Formula; Symmetry; Functional; Result
LaAuGa2Al; Imm2, #44; r²SCAN; electronic density of states N(E_F) with SO coupling 0.24 per eV per atom
BaCaAuSb; F-43m, #216; r²SCAN+rVV10; formation energy from the elements -1.00 eV per atom